According to r²SCAN, Ru on Ta's site in amorphous Ir45Ta55 (mean over sites) (remark: not checked against measurements; a learned potential made the glass; only 2 sites gave a value) has a ΔE_sub, reference: bulk Ru, bulk Ta of -0.20 eV.
According to DD-PBE0 on HSE06 geometries, a B atom occupying a Si lattice site next to a missing N atom in β-Si₃N₄ (P6₃/m, hexagonal) (charge -1, spin 1/2, on the N site with 3 Si at a mean 1.73 Å, about Cs symmetry, nucleus: Si with 3 N at 1.81 to 1.83 Å, with the most spin, mean of 2 alike) (remark: this charge is never the stable one) has a Voronoi spin population of the atom of 0.302 electrons.